- amorphous Al2O3 surface with 7.2 OH groups per nm² after chemisorption of Mo(C6H6)2 as Mo(C6H6)* with elimination of C6H6, reaction Mo(C6H6)* + H2 → MoH(C6H6)* + H* (with that H on an atom that held the fragment), in-plane cell area 1.11 nm²: optB88-vdW//r²SCAN+rVV10 (remark: not checked against measurements; one patch of a glass that a learned potential made; the precursor's own reaction is doubtful; the slab has a lower form) reaction energy to the adsorbed products relative to the separated reactants (annealed surface) 0.76 eV
- dissociation of adsorbed MoOBr2 into MoOBr* and Br* on Si-terminated t-MoSi2(112) (tetragonal): rev-vdW-DF2 (remark: this method puts whole depositions too far uphill) energy of reaction with all species adsorbed separately -0.60 eV
- bare Cu(111), reaction [C5H7O2]* + Zr(NMe2)4 → NMe2* + [C5H7O2]Zr(NMe2)3* (Zr(NMe2)4 = tetrakis(dimethylamido)zirconium) at a full inhibitor layer of acetylacetone (enol) (bound by Hacac → C5H7O2* + ½ H2; 2.7 per nm²), 1.48 nm² cell: optB88-vdW//r²SCAN+rVV10 (remark: not checked against measurements; a product has no bond to the surface, and might desorb) E(adsorbed products) − E(separated reactants) -1.92 eV
- conversion of MoO(N(CH3)2) adsorbed on Mo(111) into surface-bound Mo(N(CH3)2) and one oxygen adatom: RPBE//rev-vdW-DF2 (remark: this method puts whole depositions too far uphill) energy of reaction with all species adsorbed separately 0.36 eV
- Langmuir–Hinshelwood step acac(a) + N2H4(a) → Hacac(a) + NH2NH(a) over Ru(10-15), Hacac: acetylacetone (enol), acac: acetylacetonate: RPBE//rev-vdW-DF2 (remark: not checked against measurements) energy of reaction with all species adsorbed separately 0.25 eV
- reaction Ti(CH3CH(CH3)O)3(NH3)* → Ti(CH3CH(CH3)O)3* + NH3* on N/Ti-terminated TiN(100): RPBE//rev-vdW-DF2 (remark: this method puts whole depositions too far uphill) energy of reaction with all species adsorbed separately -0.58 eV
- Cu2O(100) with 5.6 bridging OH per nm² (a model of copper's native oxide), reaction Hf(NMe2)4 → Hf(NMe2)3* + NMe2* (Hf(NMe2)4 = tetrakis(dimethylamido)hafnium) at a full inhibitor layer of acetylacetone (enol) (bound by Hacac + OH* → C5H7O2* + H2O; 2.8 per nm²), 1.43 nm² cell: optB88-vdW//r²SCAN+rVV10 (remark: not checked against measurements; in the adsorbed product the ligand only bridges to the surface) E(adsorbed products) − E(separated reactants) 1.78 eV
- AlH(CH3)Br* dissociation to Al(CH3)Br* + H* on the Al3Sc(111) surface exposing both Al and Sc: RPBE//rev-vdW-DF2 (remark: this method puts whole depositions too far uphill) energy of reaction with all species adsorbed separately -0.41 eV
- loss of one H atom from adsorbed CHNH to the surface, forming HCN* and H*, on Al-terminated RuAl(100): r²SCAN+rVV10//rev-vdW-DF2 (remark: not checked against measurements) energy of reaction with all species adsorbed separately 0.36 eV
- amorphous MoO3 with 4.1 × 10¹⁴ OH/cm² (model of Mo native oxide), reaction BuSH → SBu* + H* (by S-H scission; BuSH = butanethiol), in-plane cell area 1.46 nm²: optB88-vdW//r²SCAN+rVV10 (remark: not checked against measurements; one patch of a glass that a learned potential made) E(adsorbed products) − E(separated reactants) -0.17 eV
- porous carbon-doped oxide (SiCOH) with a methyl-to-silicon ratio of 2:3 (Si27C18O45H54 supercell), reaction Si-O + HF → Si-F + H-O of one molecule with one Si-O bond, a single 1.64 Å bond, picked for its low TS energy, between the attacked Si (bound to 3 O, 1 C) and the leaving O (bound to 2 Si, bond angle 128°): PBE0-D3(BJ) on r²SCAN+rVV10 geometries (remark: the same calculation in r2SCAN+rVV10 missed its lab check on reaction energies; the glass is a bond-switching model) energy change on reaction, starting from the free gas and the gas-free glass (negative when favoured) -0.56 eV
- Si(111) with one Cl on each top Si atom, etch step (*Si)2SiCl2 + F2(g) → (*Si)SiCl2F + *SiF (F2 breaking the Si-Si back bond; once the site has reacted with 1 Cl2), 1.15 nm² slab cell: RPBE//r²SCAN+rVV10 (remark: not checked against measurements; an adsorbed atom starts beneath the surface; includes the strain of a crowded layer; other bonds change too) E(product) − E(separated reactants) -6.69 eV
- amorphous Si3N4, reaction Si-N + H2 → Si-H + H-N of one molecule with one Si-N bond, at one 1.66 Å bond picked for a low transition state and for a low product, with the attacked Si bonded to 4 N, and the leaving N to 2 Si at an angle of 113° to the bond: PBE0-D3(BJ) on r²SCAN+rVV10 geometries (remark: the same calculation in r2SCAN+rVV10 missed its lab check on reaction energies; a learned potential made the glass; the attacked bond doesn't fully break) energy change on reaction, starting from the free gas and the gas-free glass (negative when favoured) -0.55 eV
- otherwise H-covered 4H-SiC(11-20), reaction SiHCl(g) → SiHCl* (addition to dangling bonds; one Si atom bonds to the bare site) at a bare Si atom, a neighbouring C bears H, 1.07 nm² cell: HSE06-D3(BJ)//r²SCAN+rVV10 (remark: not checked against measurements) energy of the product relative to the separated reactants -2.60 eV
- fragmentation Ta(HBr)NBr(a) → TaNBr(a) + HBr(a) on (10-11)-oriented ε-TaN with nitrogen termination: rev-vdW-DF2 (remark: this method puts whole depositions too far uphill) energy of reaction with all species adsorbed separately -0.37 eV
- amorphous WO3 slab with a surface OH density of 4.1 per nm², modeling the native oxide on tungsten, reaction Ru(dmpd)2 → C14H21Ru* + H* (by C-H scission; Ru(dmpd)2 = bis(2,4-dimethylpentadienyl)ruthenium), in-plane cell area 1.46 nm²: HSE06-D3(BJ)//r²SCAN+rVV10 (remark: not checked against measurements; its electronic state is in doubt; one patch of a glass that a learned potential made) reaction energy to the adsorbed products relative to the separated reactants (annealed surface) 0.42 eV
- the reaction PH3* → PH2* + H* on Si-terminated MnP-type RhSi(011) (axes b < a < c): r²SCAN+rVV10//rev-vdW-DF2 (remark: not checked against measurements) energy of reaction with all species adsorbed separately -0.36 eV
- the reaction NiCl* + H* → Ni* + HCl* on Ni/Si-terminated NiSi(111): r²SCAN+rVV10//rev-vdW-DF2 (remark: this method puts whole depositions too far uphill) energy of reaction with all species adsorbed separately 1.99 eV
- dissociation of adsorbed CO into C* and O* on Ir(111): rev-vdW-DF2 (remark: not checked against measurements) energy of reaction with all species adsorbed separately 1.25 eV
- monoclinic HfO2(001) with a bridging hydroxyl coverage of 7.6 OH/nm², reaction O-H* + O-HfCl3* → (O)2HfCl2* + HCl (later ligand exchange; following O-H* + HfCl4 → O-HfCl3* + HCl; the grafted Hf is bonded to two O and one OH of the surface; one surface proton has also moved), in-plane supercell area 1.06 nm²: RPBE//r²SCAN+rVV10 (remark: not checked against measurements; may be largely strain) reaction energy with products at infinite separation 0.79 eV, ΔE(ads. products), pre-desorption reaction energy 0.89 eV, product desorption energy -0.10 eV
- reaction iPr-dad* → CH3CH(CH3)NCHCNCH(CH3)CH3* + H* on Si-terminated NiSi2(111), iPr-dad: 1,4-diisopropyl-1,4-diazabutadiene: r²SCAN+rVV10//rev-vdW-DF2 (remark: not checked against measurements) energy of reaction with all species adsorbed separately 0.42 eV
- HI* → H* + I* on Si-terminated NbSi2(10-12): optB88-vdW//rev-vdW-DF2 (remark: not checked against measurements) energy of reaction with all species adsorbed separately -1.74 eV
- bare Si0.5Ge0.5(100), with buckled dimers (p(2×2)), reaction PH2(tBu) → PH(tBu)* + H* (PH2(tBu) = (tert-butyl)phosphine), 1.22 nm² cell: optB88-vdW//r²SCAN+rVV10 (remark: not checked against measurements; one random arrangement of the alloy) E(adsorbed products) − E(separated reactants) -1.74 eV
- breakdown of SiH2CH3 already adsorbed on tungsten (110) into CH3* and SiH2*: RPBE//rev-vdW-DF2 (remark: not checked against measurements) energy of reaction with all species adsorbed separately 0.25 eV
- a-SiO2 (4.1 OH/nm²), reaction [C2H2N3]* + HfCp(NMe2)3 → NMe2* + [C2H2N3]Hf(C5H5)(NMe2)2 (HfCp(NMe2)3 = (cyclopentadienyl)tris(dimethylamido)hafnium) at a full inhibitor layer of 1,2,4-triazole (bound by triazole + OH* → C2H2N3* + H2O; 3.4 per nm²), less one molecule per cell,, in-plane cell area 1.45 nm²: ωB97M-V//r²SCAN+rVV10 (remark: not checked against measurements; one patch of a glass that a learned potential made; the by-product is still bonded; the slab has a lower form) reaction energy from separated reactants to an intermediate with the byproduct still bound -1.25 eV
- Al–H bond cleavage in AlH(N(CH3)3)* to form Al(N(CH3)3)* and H* on Co(0001): rev-vdW-DF2 (remark: this method puts whole depositions too far uphill) energy of reaction with all species adsorbed separately -0.20 eV
- elementary step TiCl4* + SiCl3* → TiCl3* + SiCl4* on Si-terminated C54-TiSi2(111): rev-vdW-DF2 (remark: this method puts whole depositions too far uphill) energy of reaction with all species adsorbed separately 0.67 eV
- reaction Mo((CH3)3CN)2(N(CH3)2)(NH2)* → Mo((CH3)3CN)2(NH2)* + N(CH3)2* on Mo/N-terminated β-Mo2N(001): RPBE//rev-vdW-DF2 (remark: this method puts whole depositions too far uphill; the program warned about an electronic state) energy of reaction with all species adsorbed separately 0.38 eV
- a-InGaZnO4 with 6.9 OH/nm², reaction O-H* + O-SiMe2(NMe2)* → (O)2SiMe2* + HNMe2 (later ligand exchange; following O-H* + SiMe2(NMe2)2 → O-SiMe2(NMe2)* + HNMe2; the grafted Si is bonded to one O of the surface), in-plane supercell area 1.16 nm²: rev-vdW-DF2//r²SCAN+rVV10 (remark: not checked against measurements; one patch of a glass that a learned potential made) E_rxn to the isolated products, best site sampled 0.25 eV
- the reaction BHCl2* → BHCl* + Cl* on Rh(111): rev-vdW-DF2 (remark: not checked against measurements) energy of reaction with all species adsorbed separately -0.24 eV
- surface reaction AlH(CH3)2I* + Cu* → AlH(CH3)I* + Cu(CH3)* on the Al-terminated (001) surface of θ-CuAl2: rev-vdW-DF2 (remark: this method puts whole depositions too far uphill; the surface itself rearranges) energy of reaction with all species adsorbed separately -0.04 eV
- CH2CCCHCHCH* dissociation to CH2CCCHCHC* + H* on the IrAl(110) surface exposing both Al and Ir: rev-vdW-DF2 (remark: not checked against measurements) energy of reaction with all species adsorbed separately 0.03 eV